Simulation summary

With RPBE on r2SCAN geometries, we obtain for the CTB on (111) in cubic Pd (No. 225) (under 2% compressive biaxial strain in the plane) (remark: not checked against measurements) a fault energy per unit area of 53.4 mJ/m². Calculations on the APB on (001) in cubic intermetallic Pt$_{3}$Ti (No. 221) (with a shift of 1/2[110]) with PBEsol on r2SCAN geometries (remark: the same calculation in r2SCAN missed its lab check) yield a fault energy per unit area of -8.5 mJ/m².